r2SCAN+rVV10 run on BaAgBi0.233P0.767 (P63/mmc), random alloy finished: ΔEf = -0.85 eV atom⁻¹
r2SCAN+rVV10 run on orthorhombic ScTeI (Pmmn) finished: ΔEf = -1.43 eV atom⁻¹
r2SCAN+rVV10 run on tetragonal BaSe3 (P-421m) finished: ΔEf = -1.27 eV atom⁻¹
r²SCAN run on Ru0.75Re0.25 (P63/mmc), chemically disordered alloy finished: ΔEf = -0.05 eV atom⁻¹
r2SCAN+rVV10 run on triclinic C5H8NO8PSr2 (P-1) finished: ΔEf = -1.32 eV atom⁻¹
r²SCAN run on tetragonal Ba2ScO4 (I4/mmm) finished: ΔEf = -3.00 eV atom⁻¹
r²SCAN run on Al0.883Ga0.117N (P63mc), chemically disordered alloy finished: ΔEf = -1.51 eV atom⁻¹
r²SCAN run on hexagonal Sc2GeTe (P63/mmc) finished: ΔEf = -1.20 eV atom⁻¹
r²SCAN run on Sc5Ge0.75Ga2.25 (P63/mcm), chemically disordered alloy finished: ΔEf = -0.68 eV atom⁻¹
r²SCAN run on hexagonal CeNiAs (P-6m2) finished: ΔEf = -1.13 eV atom⁻¹
r²SCAN run on In1.792Sc0.208O3 (Ia-3), chemically disordered alloy finished: ΔEf = -2.05 eV atom⁻¹
r²SCAN run on Nb5SeSb3 (I4/m), chemically disordered alloy finished: ΔEf = -0.47 eV atom⁻¹
r2SCAN+rVV10 run on rhombohedral BaLaRh (R-3m) finished: ΔEf = -0.39 eV atom⁻¹
r2SCAN+rVV10 run on monoclinic V2O3(SeO3)2 (P21/c) finished: ΔEf = -1.72 eV atom⁻¹
r²SCAN run on CsCl-type SrS finished: ΔEf = -2.16 eV atom⁻¹; vs observed: SrS (Fm-3m): formation enthalpy = -108 kcal/mol (298 K)
r²SCAN run on Sr2Mn3Sb2O2 (I4/mmm) finished: ΔEf = -1.50 eV atom⁻¹
r²SCAN run on hexagonal ZrNiGa (P-62m) finished: ΔEf = -0.69 eV atom⁻¹
r²SCAN run on Ti3Al0.5In0.5C (Pm-3m), chemically disordered alloy finished: ΔEf = -0.66 eV atom⁻¹
r2SCAN+U run on LuNi0.25Co0.75O3 (Pnma), chemically disordered alloy finished: ΔEf = -2.54 eV atom⁻¹
r2SCAN+rVV10 run on rhombohedral Ge2SeI2 (R-3m) finished: ΔEf = -0.24 eV atom⁻¹
r²SCAN run on SrGa0.4Al3.6O7 (C2/c), chemically disordered alloy finished: ΔEf = -3.21 eV atom⁻¹
r²SCAN run on B19 MoIr finished: ΔEf = -0.34 eV atom⁻¹
r2SCAN+U run on LaV0.75Ti0.25O3 (Pnma), chemically disordered alloy finished: ΔEf = -3.35 eV atom⁻¹
r²SCAN run on Ga1.25B0.75Se3 (Cc), chemically disordered alloy finished: ΔEf = -0.45 eV atom⁻¹
r²SCAN run on monoclinic Zr8N7 (C2/m) finished: ΔEf = -1.84 eV atom⁻¹
r²SCAN run on Mn0.75In0.25Pd3 (I4/mmm), random alloy finished: ΔEf = -0.39 eV atom⁻¹
r2SCAN+rVV10 run on orthorhombic YO(NO3) (Aem2) finished: ΔEf = -1.86 eV atom⁻¹
r2SCAN+U run on Ni1.25Mg0.75GeO4 (Fd-3m), random alloy finished: ΔEf = -1.99 eV atom⁻¹
r²SCAN run on CuAlS1.5Se0.5 (I-42d), chemically disordered alloy finished: ΔEf = -0.91 eV atom⁻¹
r2SCAN+rVV10 run on cubic SnTe finished: ΔEf = -0.28 eV atom⁻¹; vs observed: formation enthalpy = -61.1 kJ/mol (cubic)
r²SCAN run on Al3.5Ru0.5C3 (R-3m), chemically disordered alloy finished: ΔEf = -0.03 eV atom⁻¹
r²SCAN run on La15GdO24 (C2) finished: ΔEf = -3.68 eV atom⁻¹